Calculated properties

| Crystal | Case | Functional | Remark | Electronic energy of the fourth transition state (hydrogen transfer) relative to the isolated reactants [kJ mol⁻¹] | Product complex (PC) electronic energy relative to infinitely separated reactants [kJ mol⁻¹] |
|---|---|---|---|---|---|
| aqueous cleavage of the Ge-Ge bond of Ge(OH)-Ge at a corner of a ten-atom cage cut from germanium and capped with H, as on a (111) face (a cluster model of germanium) by water | in neat water with 3 additional explicit waters, associative route | ωB97M-V/SMD//B3LYP-D4 | this method missed its lab check | 101.3 | -18.4 |